Computed values

DFT (r2SCAN) gives BaTa2O6 (P-31m) a Ba-projected mean phonon frequency of 85 1/cm, a Ta-projected mean phonon frequency of 170 1/cm and an O-projected mean phonon frequency of 452 1/cm.
r2SCAN+U predicts that double perovskite Ca2CoTeO6 has a Ca-projected mean phonon frequency of 217 1/cm, a Co-projected mean phonon frequency of 200 1/cm, a Te-projected mean phonon frequency of 263 1/cm and an O-projected mean phonon frequency of 429 1/cm.
DFT (r2SCAN) predicts that iron trialuminide (P42/mnm, #136) has a Fe-projected mean phonon frequency of 274 1/cm and an Al-projected mean phonon frequency of 280 1/cm.
DFT (r2SCAN) predicts that Sc2RuAl3 (P63/mmc, #194) has a Sc-projected mean phonon frequency of 181 1/cm, a Ru-projected mean phonon frequency of 144 1/cm and an Al-projected mean phonon frequency of 284 1/cm.
DFT (r2SCAN) gives Co2FeSi (Fm-3m, #225) a Co-projected mean phonon frequency of 233 1/cm, a Fe-projected mean phonon frequency of 243 1/cm and a Si-projected mean phonon frequency of 315 1/cm.
DFT (r2SCAN) gives Li2Cu3(SeO3)2(SeO4)2 (C2/c) a Li-projected mean phonon frequency of 352 1/cm, a Cu-projected mean phonon frequency of 201 1/cm, a Se-projected mean phonon frequency of 289 1/cm and an O-projected mean phonon frequency of 447 1/cm.
r2SCAN+rVV10 predicts that C14H10HgN6S2 (C2/c, #15) has a Hg-projected mean phonon frequency of 68 1/cm, a C-projected mean phonon frequency of 842 1/cm, a N-projected mean phonon frequency of 622 1/cm, a H-projected mean phonon frequency of 1663 1/cm and a S-projected mean phonon frequency of 240 1/cm.
r2SCAN+rVV10 gives K3MoO(SH)S3 (Pmn21, #31) a K-projected mean phonon frequency of 114 1/cm, a Mo-projected mean phonon frequency of 246 1/cm, an O-projected mean phonon frequency of 423 1/cm, a H-projected mean phonon frequency of 1114 1/cm and a S-projected mean phonon frequency of 204 1/cm.
DFT (r2SCAN) gives lead(II) zirconate (Cm, #8) a Pb-projected mean phonon frequency of 69 1/cm, a Zr-projected mean phonon frequency of 223 1/cm and an O-projected mean phonon frequency of 362 1/cm.
DFT (r2SCAN) gives Sr3B2N4 (Pm-3m, #221) a Sr-projected mean phonon frequency of 124 1/cm, a B-projected mean phonon frequency of 767 1/cm and a N-projected mean phonon frequency of 471 1/cm.
r2SCAN+rVV10 gives BaAu2GeS4 (I222, #23) a Ba-projected mean phonon frequency of 68 1/cm, an Au-projected mean phonon frequency of 75 1/cm, a Ge-projected mean phonon frequency of 205 1/cm and a S-projected mean phonon frequency of 254 1/cm.
DFT (r2SCAN) gives BiGa3(BO3)4 (R32, #155) a Bi-projected mean phonon frequency of 100 1/cm, a Ga-projected mean phonon frequency of 233 1/cm, a B-projected mean phonon frequency of 898 1/cm and an O-projected mean phonon frequency of 519 1/cm.